Zn2Zr4NiPdIn2 (space group Amm2) | PBE (remark: doubtful: the cell and its end members may not have kept one structure) | energy of mixing from ZnZr2NiIn and ZnZr2PdIn in the Cmmm structure: 2.378 meV/atom